Simulation summary

Within r2SCAN+rVV10//rev-vdW-DF2, the reaction Ru(PhEt)(chd)* → Ru(cyclo[CH2CHCHCHCHCH])(PhEt)* + H* on Ru(10-15) precovered with 5.9 NH per nm² (1.69 nm² cell, PhEt: ethylbenzene, chd: 1,3-cyclohexadiene) (remark: the same calculation in rev-vdW-DF2 missed its lab check on clean surfaces' barriers; the barrier may be far too high, as the path may not begin at the reactant's lowest pose; the layer rearranges into a higher form than its reference, and a lower one may exist; the search may have missed a lower arrangement of the layer; the barrier may be too low, as DFT didn't follow the whole path) is found to have an ETS − E(gas-phase reactant) of -2.80 eV. a free-standing (111) slab of polar orthorhombic (Pca21) Hf0.5Zr0.5O2 with 6 cation layers (polar axis c, Hf and Zr in alternate planes, with 1 × (OH⁻ added on the positive face and H⁺ added on the negative face), doped with 2 La for Hf and 1 O vacancy per 45 Å² cell, dopants in the outermost cation layer at the polarization's positive face) was studied in LDA on r2SCAN+rVV10 geometries (remark: the same calculation in r2SCAN+rVV10 missed its lab check; the doped film is only metastable with the dopants in the middle), where its segregation energy E_seg relative to the centre of the film (negative if favourable) equals -1.351 eV per La. fluorine substituting for oxygen in amorphous indium gallium zinc oxide (In:Ga:Zn = 3:2:1) (site average) was studied in DFT-HSE06 (remark: a learned potential made the glass; not checked against measurements; some of its traps are shallow in r2SCAN, and may ionise in a larger cell), where its transition level (+1/-1) below Ec equals -0.87 eV. *BHF2 → *BF2 + *H over Rh(100) was studied in rev-vdW-DF2 (remark: this method missed its lab check; no saddle was found on the path), where its maximum energy along the proposed reaction path, relative to the adsorbed reactant equals 0.00 eV and its maximum energy along the proposed reaction path, relative to the gas-phase reactant equals -0.10 eV. Within DFT-HSE06, the hydrogen-vacancy pair (H_i–V_O) in monoclinic HfO2 in P21/c, No. 14 (4-coordinate O site, mean O–Hf bond length 2.20 Å, spin-only moments 0 μB (charge -1) and 1 μB (charge -2)) is found to have a generalized coordinate change ΔQ, charge states -1/-2 of 2.19 amu^½ Å and a max. atomic displacement, -1/-2 of 0.10 angstrom. Within r2SCAN with HSE06 band edges, beryllium incorporated on the aluminum sublattice (BeAl) in Ga7AlAs8 in F-43m, No. 216 (alloy with an ordered atomic arrangement) (remark: this method missed its lab check) is found to have a q_max (stable charge states) of 0.00 e and a lowest stable charge state of -1 e. Within ωB97M-V//ωB97X-D3(BJ), the gas-phase ion-pair formation e⁻ + GaMe2(NMe2) → GaMe2⁻ + NMe2⁺ (rearranged) + e⁻ (remark: not checked against measurements) is found to have a thermodynamic threshold energy at 0 K of 8.18 eV. The band of the symmetric Si-C stretch of CH3 bonded to Si (one mode per cell) at the reacting site after the step SiMe3(NMe2) → SiMe3* + NMe2* on pristine GaAs(110) (1.4 nm² supercell) was studied in DFT-PBEsol (remark: the product may have lower forms), where its mean length of the bonds involved in the stretch equals 1.870 angstrom. Within PW6B95-D3(BJ)//ωB97X-D3(BJ), the gas-phase oxidative addition Ir(acac)(COD) + SiH2Cl2 → Ir(SiH2Cl)(acac)(COD)Cl (acac: acetylacetonate, cod: 1,5-cyclooctadiene) (remark: the same calculation in ωB97M-V missed its lab check on activation energies) is found to have an activation enthalpy ΔH‡ at 298 K for the singlet pathway from isolated reactants of 31.6 kJ/mol. Within DFT-r2SCAN, a free-standing 0.66 nm diameter [2-1-10] nanowire of Ni2Al3 in P-3m1 (10 atoms per repeat, as Al6Ni4, 300 K, current along the wire) (remark: not checked against measurements) is found to have a ballistic conductance of 4.57 G₀, a ballistic electrical conductance divided by cross-section area of 1.05 ×10¹⁵ S/m², a conductance per unit cross section relative to bulk in the ballistic limit of 1.84 and a fraction of bulk conductivity at the same constant scattering time of 1.16. Within DFT-r2SCAN, an O atom (bonded to 1 In and 2 Ga; 2.23 Å from the defect) at interstitial H (charge +1; as a hydroxyl; nearest metals Ga at 2.5 Å, In at 2.9 Å, In at 2.9 Å, Ga at 3.0 Å and Ga at 3.2 Å) in amorphous indium-gallium oxide (1:2 In:Ga) (remark: such values missed their lab check; a learned potential made the glass; the structure isn't a minimum in HSE06) is found to have a ¹⁷O C_Q of 5.10 MHz and an asymmetry parameter η of the electric field gradient tensor of 0.20. Within ωB97M-V/SMD//B3LYP-D4, the second transition state in the aqueous cleavage of the Si-C bond of SiF3-CH2NH2 (a cluster model of a low-k film, as made or after a plasma) by HF2⁻ (3 further explicit waters, etchant at 1 mol/L, associative path; at this point: Si-F forms) is found to have a WBI of the Si–C bond to the leaving group of 0.70, an intrinsic atomic orbital (IAO) charge on the Si center of 1.95 e, a partial charge on the leaving carbon from intrinsic atomic orbital analysis of -0.58 e and a Wiberg index for the partially formed Si-F bond of 0.06.